Calculated properties

1. Ca6 O8 Ti1 in No. 225: r2SCAN energy above the convex hull 15 meV atom⁻¹, E_coh per atom 5.94 eV atom⁻¹, volumetric mass density 3.31 g/cc